First-principles data

monoclinic Ba$_4$Cl$_5$F$_3$ (space group Pm) by PBEsol → formation energy -3.1 eV per atom
Ni$_3$S$_2$, slab model of the (10$\bar{1}$1) surface, ~12 Å thick by PBE → work function 4.6 eV
rutile CrO$_2$(001) slab, 5.8 Å thick film by LDA → net magnetic moment 0.7 μB per atom
2H-ZnSe(10$\bar{1}$0) slab, 13.8 Å thick film by LDA (remark: doubtful: it includes the strain energy of another functional's geometry) → surface energy 0.5 J/m² [measured: ZnSe (F-43m): surface energy = 0.6 J/m² ((110) face, fracture energy, fracture experiments)]
orthorhombic Cs$_3$RbCl$_4$ (space group Cmmm), neutral chlorine self-interstitial ($\mathrm{Cl_{i}}$), 32-atom supercell by LDA → net spin moment of the cell 1 μB, largest spin moment on one atom 0.463 μB
Ti2RuOs (space group Fm-3m) by PBEsol → density of states within about 0.4 eV of the Fermi level 0.260 states/eV per atom, Drude plasma energy (mean over directions) 4.573 eV, resistivity times mean free path, ρλ (mean over directions) 17.22 10⁻¹⁶ Ω m², energy of mixing from TiOs and TiRu in the Pm-3m structure -2.402 meV/atom
ilmenite NaBiO$_3$ (space group R$\bar{3}$), lithium at the sodium position (LiNa), substituted fraction x = 1/6 by LAK (remark: doubtful: it includes the strain energy of another functional's geometry) → substitution energy 0.0 eV
MoAlB MAB phase (space group Cmcm), Ga substituting for Al, 25% Ga by PBE → density of states within about 0.4 eV of the Fermi level 0.230 states/eV per atom
tetragonal Al$_3$PAs$_2$ (space group I$\bar{4}$m2) by HSE06@PBE → calculated band gap 2.1 eV
monoclinic Cu$_3$In$_2$AlO$_6$(100) slab (space group C2/m), 14.3 Å thick film by PBE → ionization potential 5.7 eV
K2HgAs (space group P63/mmc) by PBEsol → lattice constant a 5.180 Å, lattice constant c 10.51 Å, density 4.810 g/cm³, mean distance to the nearest neighbour 3.224 Å, shortest distance between two atoms 2.991 Å
cubic V$_6$GeSi (space group Pm$\bar{3}$), neutral silicon-on-germanium antisite defect ($\mathrm{Si_{Ge}}$), 32-atom supercell, elemental reference states by MACE-MPA-0 (machine-learned potential) → formation energy -0.5 eV
In$_2$SeS, 2D sheet by PBEsol (remark: doubtful) → electron affinity 4.4 eV
monoclinic WMoSeTe$_3$ (space group Pm), 2D sheet, 1 ML by PBE0@PBE → calculated band gap 2.3 eV
CoCl2 (space group I-42d), In substituting for Co, 1 in 10 by MACE-MPA-0 (machine-learned potential) → substitution energy -1.2 eV
orthorhombic TiMnSi$_2$(100) slab (space group Pmn2$_1$), 7.5 Å thick film by PET-OMat-S (machine-learned potential) → surface energy 1.7 J/m²